First-principles data

We ran HSE on Nb2S3Cl4 (P1) and found that its computed band gap is 2.45 eV.
When SmMgCuAs2 (P3m1) is calculated with r²SCAN (remark: 4f levels left out), the computed band gap is 0.00 eV.
We ran r²SCAN on monoclinic CaFeAgAs2 (P21/c) and found that its computed band gap is 0.28 eV.
We ran HSE on hexagonal ScHSe (P-6m2) and found that its computed band gap is 1.47 eV.
We ran HSE on rock-salt BaO and found that its computed band gap is 3.30 eV. In the lab, BaO (Fm-3m) shows a band gap of 4.0 eV (rocksalt).
When trigonal Ba2AcAu3Si3 (P3m1) is calculated with r2SCAN+rVV10, the computed band gap is 0.00 eV.
We ran r²SCAN on monoclinic Th2Re2Si2C (C2/m) and found that its computed band gap is 0.00 eV.
When Tl3(CO3)F (P63/m) is calculated with HSE, the computed band gap is 3.57 eV.